Computed values

Formula  System  Theory  Remark  Result
B substituting for Si at the coincidence interface of B20 CoSi(001) with N-terminated TiN(111)  one solute atom per 1.15 nm², matched at 6:15 surface cells, rotated by 0°, TiN strained by 1.5% and -2.4%  DFT-r2SCAN  not checked against measurements; an idealized interface, with no sites tried inside the TiN; r2SCAN probably overstates its magnetism; may not be fully relaxed; the host has moments that may be an artifact; the interface was relaxed in a higher electronic state; the solute relaxes over 1 Å off that site  segregation energy from a substitutional site in bulk CoSi (negative if bound) (most stable site) -0.85 eV
Mn on the Co sublattice at the coincidence-site interface of B20 CoSi(001) and O-terminated α-quartz SiO2(0001)  substitutional on Co (1.7 Å from the interface plane, one solute per 1.54 nm²), 8:7 commensurate cells, misorientation 0°, SiO2 strains 2.9% and 1.8%  DFT-r2SCAN  not checked against measurements; an idealized interface, with no sites tried inside the SiO2; the partner has distorted; r2SCAN probably overstates its magnetism; the host has moments that may be an artifact; the interface was relaxed in a higher electronic state  segregation energy from a substitutional site in bulk CoSi (negative if bound) -0.66 eV